DFT results

Calculations on the elementary step HCl* + O* → OH* + Cl* on RhAl(110) with mixed Al/Rh termination with r2SCAN+rVV10//rev-vdW-DF2 (remark: the same calculation in rev-vdW-DF2 missed its lab check; no saddle, as the path falls straight to the products; the top lies below the separated reactants or products) yield a barrier along the proposed path, relative to the separately adsorbed reactants of -0.16 eV. With RPBE//rev-vdW-DF2, we obtain for the reaction CoCl* + H* → Co* + HCl* on Al/Co-terminated CoAl(110) (remark: the program warned about an electronic state; no saddle was found on the path; the top lies below the separated reactants or products) a barrier along the proposed path, relative to the separately adsorbed reactants of 1.83 eV. With RPBE//rev-vdW-DF2, we obtain for the reaction W(N(CH3)2)2* + H* → W(N(CH3)2)* + HN(CH3)2* on W(110) (remark: no saddle was found on the path) a barrier along the proposed path, relative to the separately adsorbed reactants of 1.98 eV. Calculations on the surface reaction hfac(ads) + CH3CH2OH(ads) → Hhfac(ads) + CH3CH2O(ads) on Ru(0001) (Hhfac: hexafluoroacetylacetone (enol), hfac: hexafluoroacetylacetonate) with rev-vdW-DF2 (remark: this method missed its lab check; a lower minimum lies just before the saddle; no saddle was found on the path) yield a barrier along the proposed path, relative to the separately adsorbed reactants of 0.09 eV. With RPBE//rev-vdW-DF2, we obtain for the reaction NH2* + O* → NH* + OH* on Ni/Si-terminated NiSi(111) (remark: no saddle was found on the path) a barrier along the proposed path, relative to the separately adsorbed reactants of 0.66 eV.